DFT results

tetragonal V4TiSi3 in I4/mcm, +2.4% equibiaxial strain in (001)
functional: LDA
remark: doubtful: the average over energy may be far from the value at the Fermi level itself, and can even change the other way
density of states within about 0.4 eV of the Fermi level: 0.787 states/eV per atom

trigonal ZrWHfC3 in P-3m1, pressurized to 15 GPa
functional: r2SCAN
density of states within about 0.4 eV of the Fermi level: 0.212 states/eV per atom

Mo3ReS4Te4 in Pm, at 0.5 GPa
functional: SCAN
density of states within about 0.4 eV of the Fermi level: 0.307 states/eV per atom

cubic PdSe2
functional: r2SCAN
density of states within about 0.4 eV of the Fermi level: 0.550 states/eV per atom

orthorhombic ordered W0.5Mo0.5S3 in Cmmm
functional: r2SCAN
density of states within about 0.4 eV of the Fermi level: 0.522 states/eV per atom

cubic GeS2 in Pa-3
functional: PBE+D3(BJ)
density of states within about 0.4 eV of the Fermi level: 0.402 states/eV per atom
energy relative to the I-42d structure: 308.4 meV/atom

orthorhombic WMo2TiTe8 in Pmm2, +3% equibiaxial strain in (010)
functional: PBE
density of states within about 0.4 eV of the Fermi level: 0.391 states/eV per atom

spinel Co3S4
functional: PW91
density of states within about 0.4 eV of the Fermi level: 0.680 states/eV per atom

monoclinic Pt5Te4 in P21/c
functional: PBEsol
density of states within about 0.4 eV of the Fermi level: 0.365 states/eV per atom

orthorhombic NiHfSi2 in Pmm2
functional: r2SCAN
density of states within about 0.4 eV of the Fermi level: 0.367 states/eV per atom

Hf2Si4CGe5 in P3m1
functional: PBE
density of states within about 0.4 eV of the Fermi level: 0.558 states/eV per atom

orthorhombic Ni7PtCo2Fe2 in Pmm2, +4.5% equibiaxial strain in (001)
functional: PBE
density of states within about 0.4 eV of the Fermi level: 1.085 states/eV per atom
spin polarisation near the Fermi level: -59.50 %
largest spin moment on one atom: 2.844 μB
energy relative to the unstrained cell: 25.51 meV/atom
mean in-plane stress, positive in tension: 6.936 GPa

monoclinic ordered NbAs0.5P0.5 in Cm, under uniaxial strain of -1.5% in the [100] direction
functional: PBEsol
density of states within about 0.4 eV of the Fermi level: 0.269 states/eV per atom
energy relative to the unstrained cell: 2.385 meV/atom
uniaxial stress, positive in tension: -3.040 GPa

orthorhombic FeW in Cmmm
functional: r2SCAN
density of states within about 0.4 eV of the Fermi level: 0.647 states/eV per atom
largest spin moment on one atom: 2.405 μB

tetragonal Au2Ba3O6 in I4/mmm
functional: r2SCAN
density of states within about 0.4 eV of the Fermi level: 0.406 states/eV per atom

monoclinic Zr4GeSb7 in Pm, (001) biaxial strain, ε_∥ = +1.6%, ε_⊥ = 0
functional: r2SCAN
density of states within about 0.4 eV of the Fermi level: 0.287 states/eV per atom
mean in-plane stress, positive in tension: 3.329 GPa

cubic Bi2Pt
functional: PW91
density of states within about 0.4 eV of the Fermi level: 0.384 states/eV per atom

Nb3VSe8 in P3m1
functional: PBE+D3(BJ)
density of states within about 0.4 eV of the Fermi level: 0.650 states/eV per atom
spin polarisation near the Fermi level: -8.52 %
largest spin moment on one atom: 0.833 μB

monoclinic Ga8TaTi4Sc in C2/m, under uniaxial strain of -2% in the [001] direction
functional: PBE
density of states within about 0.4 eV of the Fermi level: 0.672 states/eV per atom
energy relative to the unstrained cell: 3.364 meV/atom
uniaxial stress, positive in tension: -3.135 GPa

orthorhombic GaSb in Pmmn
functional: PW91
density of states within about 0.4 eV of the Fermi level: 0.490 states/eV per atom

Cr3AgN in P-4m2
functional: r2SCAN
density of states within about 0.4 eV of the Fermi level: 0.463 states/eV per atom
largest spin moment on one atom: 2.469 μB

monoclinic ordered TaMoSe3.5Te0.5 in Pm
functional: PBE+D3(BJ)
density of states within about 0.4 eV of the Fermi level: 0.371 states/eV per atom

HfZrNb2O8 in I-4
functional: PBEsol
remark: doubtful
density of states within about 0.4 eV of the Fermi level: 0.615 states/eV per atom

orthorhombic NbZrHf2O8 in Pmm2, -1.5% equibiaxial strain in (001)
functional: PBEsol
remark: doubtful
density of states within about 0.4 eV of the Fermi level: 0.265 states/eV per atom

Pd3P in Pnma, +1.6% uniaxial strain along [010], other dimensions held
functional: revTPSS
density of states within about 0.4 eV of the Fermi level: 0.388 states/eV per atom

Co3NiSi8 in R-3m, at 5 GPa
functional: PW91
density of states within about 0.4 eV of the Fermi level: 0.266 states/eV per atom

orthorhombic WNb3O8 in Cmmm
functional: PBEsol
remark: doubtful: the cell isn't fully relaxed
density of states within about 0.4 eV of the Fermi level: 0.462 states/eV per atom

monoclinic ordered TaWS2.5Se1.5 in Cm, +1.5% equibiaxial strain in (100)
functional: PBE+D3(BJ)
density of states within about 0.4 eV of the Fermi level: 0.398 states/eV per atom
energy relative to the unstrained cell: 6.159 meV/atom
mean in-plane stress, positive in tension: 3.583 GPa

LuBa2Cu3O6 in P4/mmm, +2.4% uniaxial strain along [001], other dimensions held
functional: PBE
remark: doubtful
density of states within about 0.4 eV of the Fermi level: 0.268 states/eV per atom

MgZn2-type Zn2Ti
functional: BLYP
remark: doubtful
density of states within about 0.4 eV of the Fermi level: 1.156 states/eV per atom

hP12-WB2 in P63/mmc, -2.4% biaxial strain in the (10-10) plane, other dimensions held
functional: PBE
density of states within about 0.4 eV of the Fermi level: 0.258 states/eV per atom
energy relative to the unstrained cell: 30.10 meV/atom
mean in-plane stress, positive in tension: -22.60 GPa

tetragonal Cu4Nb5Si4 in I4/m, -0.5% equibiaxial strain in (001)
functional: PBE
density of states within about 0.4 eV of the Fermi level: 0.345 states/eV per atom
energy relative to the unstrained cell: 0.777 meV/atom
mean in-plane stress, positive in tension: -1.569 GPa